Computed values

HSE06+D3(BJ) gives ZrTaNbMoS8 (Pmm2) an enthalpy of formation of -1.3 eV per atom. DFT-LDA predicts that Zr4Se3Te5 (Pm) (remark: doubtful: it includes the strain energy of another functional's geometry) has an enthalpy of formation of -1.1 eV per atom. GGA-PBEsol predicts that Hf4AlC2Se (P-6m2) has an enthalpy of formation of -1.0 eV per atom. HSE predicts that Mo7W2Ir3Pt3Al9 (P1) has an enthalpy of formation of -0.2 eV per atom. LDA+SOC predicts that MgIrGe (P4/nmm) (remark: doubtful: it includes the strain energy of another functional's geometry) has an enthalpy of formation of -0.4 eV per atom. When Ga2S3 (Cc) is measured, the formation enthalpy is -516.3 kJ/mol (298 K). MS0 gives hexagonal Ga2S3 (remark: doubtful: it includes the strain energy of another functional's geometry) an enthalpy of formation of -0.7 eV per atom. DFT-LDA predicts that Fe2Co3Ga (P-3m1) (remark: doubtful: it includes the strain energy of another functional's geometry) has an enthalpy of formation of -0.1 eV per atom. r²SCAN gives BaUSi2O8 (Cmcm) an enthalpy of formation of -3.2 eV per atom. r²SCAN predicts that ZrTiCoGe (Pmc2_1) has an enthalpy of formation of -0.5 eV per atom. Measurements on TiO2 (rutile, P42/mnm) find a formation enthalpy of -944.75 kJ/mol, or -3.2639 eV/atom (298 K). optB88-vdW gives TiO2(B) (C2/m) (remark: doubtful: it includes the strain energy of another functional's geometry) an enthalpy of formation of -3.4 eV per atom. GGA-PBEsol gives AgAu2Sn (Cmc2_1) an enthalpy of formation of 0.0 eV per atom. BEEF-vdW predicts that B4AlP3As2 (Imm2) has an enthalpy of formation of -0.2 eV per atom. r²SCAN gives Mg4Au2In (R-3m) an enthalpy of formation of -0.4 eV per atom. PET-OMAD-S (machine-learned potential) predicts that Sb4P2TeS3 (Cm) (remark: doubtful: it includes the strain energy of another functional's geometry) has an enthalpy of formation of -0.1 eV per atom. r²SCAN gives Co2Pt (Pnma) an enthalpy of formation of -0.1 eV per atom. GGA-PBEsol predicts that Sc3RuCoAl3Ga (P-6) has an enthalpy of formation of -0.6 eV per atom. HSE gives ZrNbFe2AsP (Pmn2_1) (remark: doubtful: it includes the strain energy of another functional's geometry) an enthalpy of formation of -0.5 eV per atom. GGA-PBEsol predicts that MgZnCdSe2Te (Cmc2_1) has an enthalpy of formation of -0.7 eV per atom. r2SCAN+D3(BJ) gives an ultrathin sheet of ordered Hf0.6Zr0.4Se2 (C2/m) (1 ML) an enthalpy of formation of -1.5 eV per atom. BLYP predicts that Ni8CuAu (C2/m) (remark: doubtful: it includes the strain energy of another functional's geometry) has an enthalpy of formation of 0.1 eV per atom. GGA-PBEsol predicts that PtCu2Al (F-43m) has an enthalpy of formation of -0.5 eV per atom. vdW-DF3-opt2 gives Pt4B (R-3m) (remark: doubtful: it includes the strain energy of another functional's geometry) an enthalpy of formation of -0.1 eV per atom. GGA-PBEsol gives ordered Sc2SiTe0.25Se0.75 (R-3m) an enthalpy of formation of -1.1 eV per atom. r2SCAN+SOC predicts that Ga3NAsSb (Imm2) has an enthalpy of formation of -0.1 eV per atom. HSE predicts that Mg4Zn4SeTe7 (Pmm2) has an enthalpy of formation of -0.8 eV per atom. MACE-MPA-0 (machine-learned potential) predicts that ordered HgSe0.125S0.375Te0.5 (C2) has an enthalpy of formation of -0.2 eV per atom. r²SCAN predicts that Sc5NO5 (C2/m) has an enthalpy of formation of -3.3 eV per atom. HSE gives LuCu6O8 (Fm-3m) an enthalpy of formation of -1.0 eV per atom. MACE-MPA-0 (machine-learned potential) gives Zr3ON (R3c) an enthalpy of formation of -1.8 eV per atom. r2SCAN+SOC predicts that YS2 (C2/m) (remark: doubtful: it includes the strain energy of another functional's geometry) has an enthalpy of formation of -2.0 eV per atom. PET-OMat-S (machine-learned potential) gives Zr2Sn2FeCo (P42_12) an enthalpy of formation of -0.4 eV per atom. GGA-PBEsol gives Al4Ga3B3P8As2 (Cm) (remark: doubtful: it relaxed to a cell whose proportions differ from the given one's by over 8%) an enthalpy of formation of -0.3 eV per atom.